Simulation summary

DFT (LDA) gives Mg2PtO4 in Imma (-1.5% uniaxial strain along [001]) a mean electron mass of 0.70 electron masses.

GFN1-xTB (tight binding) predicts that B6N5P in P-62m (at 4.5 GPa) has a volume of 8.7 Å³ per atom.

MACE-MPA-0 (machine-learned potential) predicts that Sc5AlN6 in R3 (remark: doubtful) has a bulk modulus of 160 GPa.

HSEsol predicts that CuP2VSe6 in No. 5 has a largest spin moment on one atom of 1.915 μB.